{"compound": "ScCrMnC2", "space_group": "C2/m", "method": "r2SCAN meta-GGA", "quadrupole coupling size (Cr) [MHz]": 19.0, "highest NQR line (Cr) [MHz]": 10.9, "field gradient Vzz (Mn) [×10²¹ V/m²]": -4.42, "field gradient's asymmetry (Mn)": 0.28, "quadrupole coupling size (Mn) [MHz]": 35.3, "highest NQR line (Mn) [MHz]": 10.4}
{"compound": "Au4GaBi", "space_group": "C2/m", "method": "r2SCAN meta-GGA", "quadrupole coupling size (Bi) [MHz]": 203, "highest NQR line (Bi) [MHz]": 33.2}